Crystal & Space group & System & Method & Result \\
\hline
monoclinic Cu$_2$HgPbSe$_2$Te$_2$ & #5 & - & r2SCAN & N(E) within ~0.2 eV of E$_F$ 0.244 states/eV per atom \\
hexagonal titanium gallium silicide (Ti$_2$GaSi) & #194 & - & r2SCAN & N(E) within ~0.2 eV of E$_F$ 0.551 states/eV per atom \\
trigonal intermetallic Pd$_2$Zn$_3$ & #164 & +3% biaxial (0001) strain at constant perpendicular cell length & r2SCAN & N(E) within ~0.2 eV of E$_F$ 0.350 states/eV per atom; strain energy per atom 20.24 meV atom⁻¹; direction-averaged in-plane stress σ$_{ip}$ (positive for tension) 6.547 GPa \\
hexagonal intermetallic VIr$_7$ & #187 & - & optB86b-vdW & N(E) within ~0.2 eV of E$_F$ 0.886 states/eV per atom \\